DFT results

Task: estimate the optB88-vdW//r2SCAN+rVV10 result for the reaction [C4H12NSi]* + Ru(EtCp)2 → EtCp* + [C4H12NSi]Ru(EtCp)* (Ru(EtCp)2 = bis(ethylcyclopentadienyl)ruthenium) at a full inhibitor layer of bis(dimethylamino)dimethylsilane (bound by SiMe2(NMe2)2 + H* → SiC4H12N* + C2H7N; 2.3 per nm²) on hydroxylated m-ZrO2(-111) with 4.5 bridging OH/nm² (1.33 nm² cell) (remark: not checked against measurements; from a constrained structure, not a true saddle; the reference layer relaxed to a lower form).
Answer: apparent barrier (transition state vs. separated reactants) 4.92 eV and activation energy from the adsorbed state 5.70 eV

Q: What does optB88-vdW//r2SCAN+rVV10 give for the reaction [C6H3N3]H* + RuO4 → [C6H3N3]ORuO2(OH)* at a full inhibitor layer of benzotriazole (bound by benzotriazole + NH2* → C6H4N3* + NH3; 3.4 per nm²) on amorphous Si3N4, surface groups: 4.3 NH2/nm² + 4.3 NH/nm² (1.16 nm² cell) (remark: not checked against measurements; its edge-sharing tetrahedra may be unusually reactive; one patch of a glass that a learned potential made; the slab has a lower form)?
A: The apparent barrier (transition state vs. separated reactants) is 0.20 eV, the activation energy from the adsorbed state is 0.99 eV and the reaction energy before product desorption, relative to the separated reactants is -1.34 eV.

Task: estimate the rev-vdW-DF2//r2SCAN+rVV10 result for the reaction [C4H7O2]* + Hf(NMe2)4 → NMe2* + [C4H7O2]Hf(NMe2)3* (Hf(NMe2)4 = tetrakis(dimethylamido)hafnium) at a full inhibitor layer of butanoic acid (bound by nPrCOOH → C4H7O2* + ½ H2; 6.3 per nm²) on bare (0001) face of ruthenium (1.57 nm² cell) (remark: not checked against measurements; a surface atom is drawn up, over an unknown barrier; from a constrained structure, not a true saddle; its electronic state is in doubt).
Answer: apparent barrier (transition state vs. separated reactants) 8.80 eV and activation energy from the adsorbed state 9.28 eV

Task: estimate the ωB97M-V//r2SCAN+rVV10 result for the reaction [C2H3O2]* + MoO2Br2 → Br* + [C2H3O2]MoO2Br at a full inhibitor layer of acetic acid (bound by AcOH + OH* → C2H3O2* + H2O; 3.4 per nm²) on amorphous SiO2 film surface with an areal OH density of 4.1/nm² (1.45 nm² cell) (remark: not checked against measurements; a higher saddle may lie on the way; an unconfirmed saddle; one patch of a glass that a learned potential made; the slab has a lower form).
Answer: apparent barrier (transition state vs. separated reactants) 0.84 eV and activation energy from the adsorbed state 1.80 eV

Task: estimate the r2SCAN+rVV10 result for the reaction RuCpEt(CO)2 → Ru(C5H5)Et(CO)* + CO (RuCpEt(CO)2 = dicarbonyl(cyclopentadienyl)(ethyl)ruthenium) on amorphous Al2O3 with 7.2 OH per nm² (1.11 nm² cell) (remark: this method missed its lab check on barriers; one patch of a glass that a learned potential made; the slab has a lower form).
Answer: apparent barrier (transition state vs. separated reactants) 1.22 eV

Task: estimate the r2SCAN+rVV10 result for the reaction [C4H10O3P]* + Mo(cht)(CO)3 → [C4H10O3P]Mo(cht)(CO)2* + CO (Mo(cht)(CO)3 = tricarbonyl(cycloheptatriene)molybdenum) at a full inhibitor layer of butylphosphonic acid (bound by BuPO3H2 → PC4H10O3* + ½ H2; 5.9 per nm²) on bare Mo(110) (1.54 nm² cell) (remark: not checked against measurements; from a constrained structure, not a true saddle).
Answer: apparent barrier (transition state vs. separated reactants) 6.72 eV and activation energy from the adsorbed state 7.21 eV

Q: What does rev-vdW-DF2//r2SCAN+rVV10 give for the reaction O-H* + Ru(tmm)(CO)3 → O-Ru(CO)3(tmm·H)* (Ru(tmm)(CO)3 = tricarbonyl(trimethylenemethane)ruthenium) at a full inhibitor layer of pyridine (bound by pyridine + H* → C5H6N*; 1.4 per nm²) on amorphous TiO2 film surface with an areal OH density of 4.1/nm² (1.46 nm² cell) (remark: not checked against measurements; a higher saddle may lie on the way; an unconfirmed saddle; one patch of a glass that a learned potential made; the reference layer relaxed to a lower form)?
A: The apparent barrier (transition state vs. separated reactants) is 0.42 eV, the activation energy from the adsorbed state is 1.03 eV and the shift of the transition-state energy by the inhibitor, inhibited less uninhibited surface, each at its best site is 0.07 eV.

Q: What does r2SCAN+rVV10 give for the reaction [C11H19O2]* + HfCp(NMe2)3 → NMe2* + [C11H19O2]Hf(C5H5)(NMe2)2* (HfCp(NMe2)3 = (cyclopentadienyl)tris(dimethylamido)hafnium) at a full inhibitor layer of 2,2,6,6-tetramethyl-3,5-heptanedione (enol) (bound by Hthd → C11H19O2* + ½ H2; 1.3 per nm²) on bare Cu(111) (1.48 nm² cell) (remark: not checked against measurements; from a constrained structure, not a true saddle; the top may be a constrained point on the way into the layer)?
A: The apparent barrier (transition state vs. separated reactants) is 0.72 eV and the activation energy from the adsorbed state is 1.69 eV.

Q: What does r2SCAN+rVV10 give for the reaction Si-C + H2 → Si-H + H-C of one molecule with one Si-C bond in amorphous hydrogenated silicon carbide (a-SiC:H) containing 42 at.% hydrogen (Si40C44H60 model) (at one 2.1 Å bond picked for a low product, with the attacked Si bonded to 4 C, and the leaving C to 4 Si at angles of 98°, 109° and 128° to the bond) (remark: barely checked against measurements; the glass is a bond-switching model; other bonds change too; probably about 0.2 eV too low, to judge by coupled cluster on molecules)?
A: The TS energy (relative to the isolated molecule and bare glass) is 2.00 eV and the activation energy relative to the molecule's lowest-energy state next to the bond is 1.08 eV.

Task: estimate the optB88-vdW//r2SCAN+rVV10 result for the reaction Ru(tmm)(CO)3 → Ru(tmm)(CO)2* + CO* (Ru(tmm)(CO)3 = tricarbonyl(trimethylenemethane)ruthenium) at a full inhibitor layer of butanethiol (bound by BuSH → C4H9S* + ½ H2; 5.6 per nm²) on TiN(100) (clean surface) (1.78 nm² cell) (remark: not checked against measurements; from a constrained structure, not a true saddle; the inhibitors move aside, over an unknown barrier; the reference layer relaxed to a lower form).
Answer: apparent barrier (transition state vs. separated reactants) 5.47 eV and shift of the transition-state energy by the inhibitor, inhibited less uninhibited surface, each at its best site 6.04 eV

Q: What does optB88-vdW//r2SCAN+rVV10 give for the reaction [C6H5S]* + HfCl4 → Cl* + [C6H5S]HfCl3 at a full inhibitor layer of benzenethiol (bound by PhSH + OH* → C6H5S* + H2O; 4.2 per nm²), less one molecule per cell, on amorphous HfO2 film surface with an areal OH density of 6.7/nm² (1.19 nm² cell) (remark: not checked against measurements; from a constrained structure, not a true saddle; one patch of a glass that a learned potential made; the products lie above the transition state)?
A: The apparent barrier (transition state vs. separated reactants) is -0.80 eV.

Q: What does rev-vdW-DF2//r2SCAN+rVV10 give for the reaction Hf(NMe2)4 → C8H23HfN4* + H* (by C-H scission; Hf(NMe2)4 = tetrakis(dimethylamido)hafnium) at a full inhibitor layer of butylamine (bound by BuNH2 → C4H10N* + ½ H2; 6.1 per nm²), less one molecule per cell, on bare (110) face of tungsten (1.48 nm² cell) (remark: not checked against measurements; from a constrained structure, not a true saddle)?
A: The apparent barrier (transition state vs. separated reactants) is 4.81 eV, the activation energy from the adsorbed state is 5.33 eV and the shift of the transition-state energy by the inhibitor, inhibited less uninhibited surface, each at its best site is 7.85 eV.

Q: What does r2SCAN+rVV10 give for the reaction Ru(tmm)(CO)3 → C7H5O3Ru* + H* (by C-H scission; Ru(tmm)(CO)3 = tricarbonyl(trimethylenemethane)ruthenium) at a full inhibitor layer of butanethiol (bound by BuSH → C4H9S* + ½ H2; 5.4 per nm²) on bare Pt(111) (1.67 nm² cell) (remark: not checked against measurements; a surface atom is drawn up, over an unknown barrier; from a constrained structure, not a true saddle)?
A: The apparent barrier (transition state vs. separated reactants) is 3.87 eV, the activation energy from the adsorbed state is 4.30 eV and the shift of the transition-state energy by the inhibitor, inhibited less uninhibited surface, each at its best site is 6.90 eV.

Q: What does ωB97M-V//r2SCAN+rVV10 give for the reaction Ru(PhEt)(Et-chd) → Ru(PhEt)* + Et-chd (Ru(PhEt)(Et-chd) = (1-ethyl-1,4-cyclohexadiene)(ethylbenzene)ruthenium) on dimerized Si(100)-(2×1) surface saturated with one H atom per dimer atom (1.18 nm² cell) (remark: r2SCAN+rVV10 missed its lab check on barriers; a lower path may exist; from a constrained structure, not a true saddle)?
A: The apparent barrier (transition state vs. separated reactants) is -0.11 eV.